DFT results

Task: estimate the r2SCAN result for the (010) surface of LaTaO4 (P2/c).
Answer: electron affinity (semilocal DFT) 2.73 eV and depth of the valence band maximum below the vacuum level in semilocal DFT 7.16 eV

Q: What does r2SCAN give for monoclinic sodium carbodiimide (C2/m)?
A: The heat of formation is -0.58 eV per atom.

Task: estimate the r2SCAN result for Cd3GeAs2S2 (I-4m2).
Answer: total magnetic moment per atom 0.00 μB/atom

Task: estimate the r2SCAN result for cubic lithium yttrium tetrafluoride (Ia3̄d).
Answer: total magnetic moment per atom 0.00 μB/atom

Task: estimate the HSE06 result for monoclinic FePtP₆ (P2/c).
Answer: calculated energy gap 0.58 eV

Task: estimate the r2SCAN+rVV10 result for the (0 0 1) tetragonal Hf₃Te₂ surface (P4/mnc).
Answer: work function φ 4.08 eV

Task: estimate the the study of doping limits (r2SCAN+rVV10, against HSE06's band edges) result for tetragonal ordered Sn₀.₂Ge₀.₈ (I4₁/a).
Answer: p-type doping limit relative to the valence band maximum -1.50 eV and n-type dopability limit below the conduction-band minimum (CBM) -0.60 eV

Q: What does PBEsol give for the (1 2 0) tetragonal SrTa₄C₄ surface (I4/m)?
A: The work function φ is 3.24 eV.

Q: What does r2SCAN give for tetragonal Pa₃AsN₄ (P4/mmm)?
A: The total magnetic moment per atom is 0.00 μB/atom.

Q: What does r2SCAN give for cubic Hf₂SnN₄ (Fd3̄m)?
A: The average volume per atom is 13.2 A^3/atom.

Q: What does r2SCAN give for rhombohedral Zr₉C₆As₄ (R3̄m)?
A: The average volume per atom is 15.5 A^3/atom.

Q: What does r2SCAN+U+rVV10 give for CuCrO4 (P21)?
A: The mass density is 4.33 g/cm^3.

Task: estimate the r2SCAN result for tetragonal MnPd₄ (I4/m).
Answer: rigidity modulus 53 GPa and modulus of elasticity in tension 144 GPa

Task: estimate the r2SCAN+U result for monoclinic GdMo₅O₈ (P2₁/c).
Answer: total magnetic moment per atom 0.00 μB/atom

Q: What does r2SCAN+rVV10 give for triclinic In₁₄NbTe₁₄ (P1̄)?
A: The rigidity modulus is 15 GPa and the modulus of elasticity in tension is 38 GPa.

Task: estimate the r2SCAN result for rhombohedral Al₆C₃N₂ (R3̄m).
Answer: heat of formation -0.64 eV per atom

Q: What does the study of adsorption in the RPA (on RPBE's orbitals and r2SCAN+rVV10's structures) give for the (0 1 0) monoclinic Ca₃GeI₂ surface (C2/m) (sites: 1)?
A: The RPA adsorption energy of CO is -1.57 eV.

Q: What does PBEsol give for Ti4W8Au3 (I4/mmm)?
A: The compression modulus is 233 GPa.

Q: What does r2SCAN give for trigonal Hf₅As₄ (P3̄m1)?
A: The average volume per atom is 20.4 A^3/atom.

Q: What does r2SCAN+U+rVV10 give for the (0 0 1) tetragonal KCu₃O₄ surface (P4/mmm) (remark: may be polar)?
A: The γ_surf is 0.61 J m⁻².

Q: What does r2SCAN give for YGe4 (P-3m1)?
A: The heat of formation is -0.27 eV per atom.

Task: estimate the RPBE result for the (0001) trigonal PdAg₄Au₇ surface (P3̄m1).
Answer: DFT-RPBE CO adsorption energy 0.01 eV, DFT-RPBE COOH adsorption energy 0.24 eV and E_ads(CO) − E_ads(COOH) (RPBE) -0.23 eV

Q: What does r2SCAN+rVV10 give for rhombohedral gallium(III) selenate (R3̄)?
A: The compression modulus is 60 GPa.

Task: estimate the r2SCAN result for hexagonal BaPd₃Al₂ (P6/mmm).
Answer: heat of formation -0.80 eV per atom

Task: estimate the r2SCAN result for hexagonal ScW₂AlB₄ (P6₃/mmc).
Answer: average volume per atom 10.9 A^3/atom

Q: What does r2SCAN give for monoclinic FeNiAs (Pm)?
A: The average volume per atom is 12.9 A^3/atom.

Task: estimate the HSE06 result for TlSr2ScV2O10 (P-1).
Answer: calculated energy gap 4.55 eV

Task: estimate the r2SCAN result for rhombohedral CuNiO₂ (R3̄m).
Answer: calculated energy gap 0.00 eV
When CuNiO2 (phase not stated) is measured, the band gap is 2.4 eV (sol-gel film on p-Si).

Q: What does r2SCAN give for tetragonal Sr₄SiSe₂ (I4̄2d)?
A: The average volume per atom is 31.0 A^3/atom.

Task: estimate the r2SCAN result for orthorhombic SrPd₃O₆ (Cmmm).
Answer: compression modulus 178 GPa

Q: What does r2SCAN give for orthorhombic NiAg₆Au₁₇ (Immm)?
A: The Fermi-level density of states is 0.28 per eV per atom.

Q: What does r2SCAN+rVV10 give for tetragonal MgW₂O₆ (P4₂/mnm)?
A: The heat of formation is -2.46 eV per atom.